{"compound": "ZrF4 (bulk)", "space_group": "C2/c", "system": "etch reaction ZrF4(s) + 2 CH4(g) → ZrF2(CH3)2(g) + 2 HF(g)", "method": "ωB97M-V//r²SCAN+rVV10", "remark": "only r2SCAN+rVV10 has a lab check's verdict", "overall energy of reaction per atom etched [eV]": 7.38}
{"compound": "a single Mo adatom on one layer of pseudomorphic Mo on Ru(0001)", "method": "transition-state theory on r²SCAN+rVV10", "remark": "not checked against measurements; the added element's arrangement is assumed", "rate constant k_hop(25 °C) per path, easiest direction [s⁻¹]": 1.8e+07, "rate constant k_hop(100 °C) per path, easiest direction [s⁻¹]": 2e+08, "rate constant k_hop(250 °C) per path, easiest direction [s⁻¹]": 3e+09, "rate constant k_hop(400 °C) per path, easiest direction [s⁻¹]": 1.4e+10}
{"compound": "gaseous BCl3⁺", "system": "doublet, cation of: boron trichloride", "method": "ωB97X-D3(BJ)", "charge on the B atom from Hirshfeld population analysis (HPA) [e]": 0.24, "minimum Hirshfeld atomic charge q(Cl) [e]": 0.15, "maximum Hirshfeld partial charge among the Cl atoms [e]": 0.31, "Hirshfeld atomic spin population of boron": 0.02, "least positive Hirshfeld spin population of any chlorine atom": 0.00, "highest Hirshfeld atomic spin density on any Cl atom": 0.49}
{"compound": "reaction Al(N(CH3)2)2(EtCp)* → Al(N(CH3)2)2* + (EtCp)* on Al/Ni-terminated NiAl(110)", "method": "optB88-vdW//rev-vdW-DF2", "remark": "this method puts whole depositions too far uphill", "surface reaction energy ΔE, each adsorbate in its own cell [eV]": 0.27}
{"compound": "aqueous-phase scission of the germanium–oxygen bond in Ge(OH)3-OGe(OH)3 (a molecular model for GeO2) by the H2PO4⁻ ion", "system": "3 additional explicit water molecules, 1 M etchant, associative mechanism", "method": "r²SCAN-D4/SMD//B3LYP-D4", "remark": "this method missed its lab check; the change with temperature is unreliable", "log10 k (Eyring, per bond, k in s⁻¹, 80 °C, 1 M etchant)": 7.8, "log10 k (Eyring, per bond, k in s⁻¹, 160 °C, 1 M etchant)": 8.2}
{"compound": "process e⁻ + Al(SH)2 → Al(SH)⁻ + SH (DEA, gas phase)", "method": "B2GP-PLYP-D3(BJ)//ωB97X-D3(BJ)", "remark": "not checked against measurements", "reaction threshold energy from thermochemistry at 0 K [eV]": 2.03}
{"compound": "TiN(111) with a full monolayer of O at the next-layer N lattice sites and 1/3 ML H bonded to O", "system": "full inhibitor layer of trimethoxy(propyl)silane (bound by Si(nPr)(OMe)3 + H* → SiC5H13O2* + CH4O), supercell area 1.62 nm², surface density 1.8 molecules per nm²", "method": "rev-vdW-DF2//r²SCAN+rVV10", "remark": "r2SCAN+rVV10 missed its lab check on layers' densities and losses", "average ΔE of reaction per molecule [eV]": -0.74, "ΔEr of re-attaching the weakest-held molecule [eV]": -0.63}
{"compound": "CH4 adsorbate on Si(111) with a complete Si–H termination layer", "system": "intact molecule, surface coverage 0.87 nm^-2", "method": "RPA+rSE@PBEsol//r²SCAN+rVV10", "remark": "not checked against measurements", "adsorption energy (negative if bound) [eV]": -0.08}